Zr2CrWTa4C8 (P-1) by DFT (PBEsol) (remark: doubtful: it relaxed to a cell whose proportions differ from the given one's by over 8%) -> E_form -0.53 eV atom⁻¹
MgZrSi2O7 (C2) by DFT (r2SCAN) -> unit-cell edge length a 6.507 angstrom, b 8.453 angstrom, lattice constant c 4.715 angstrom
LuPtP (P-6m2), (11-20) surface, 6.1 Å film by DFT (PBEsol) -> electron work function 4.26 eV
V2W7 (P-3m1), (10-10) facet, 15.2 Å thick by hybrid DFT (HSE06) -> density of states N(E) averaged over approximately EF ± 0.2 eV 0.406 states/eV per atom
Li2H6PtO6 (P-3), atomically thin sheet, 2 monolayers by DFT-LDA -> electron affinity (EA) 1.72 eV
Bi2Sb2Se3Te3, atomically thin sheet by DFT (r2SCAN) -> E_vac − E_VBM 5.56 eV
CuInSi2O6 (R3), cadmium incorporated on the copper sublattice, 1 in every 4 substituted by hybrid DFT (HSE06) (remark: doubtful) -> calculated maximum gap around the Fermi energy 1.441 eV
InGa3N2As2 (Cmm2), neutral gallium vacancy (site 1 of 2), supercell size: 32 atoms by r²SCAN+SOC -> density of states N(E) averaged over approximately EF ± 0.4 eV 0.144 states/eV per atom
Nb2Pd9Sb (P4/mmm), manganese incorporated on the niobium sublattice, 1 in every 4 substituted by PBEsol+DMFT -> maximum long-time d-shell magnetic moment in the paramagnetic phase 4.179 μB, max. d-shell μ_inst 4.243 μB
fct FePt, zinc incorporated on the iron sublattice, doped with 6.25% zinc by DFT (PBEsol) -> density of states N(E) averaged over approximately EF ± 0.4 eV 0.765 states/eV per atom, spin polarisation near the Fermi level -33.78 %, M_tot per cell 48.92 μB, highest spin magnetic moment among all atomic sites 2.979 μB
Sc2Pd3Al (P-3m1) by PET-OMat-S (machine-learned potential) (remark: without LO-TO splitting) -> maximum zone-center phonon frequency (no LO-TO splitting) 252 cm^-1
ordered YGa0.2Al0.8 (P4/mmm), (110) facet, 5.0 Å thick by DFT (r2SCAN) -> specific surface energy 1.11 J/m^2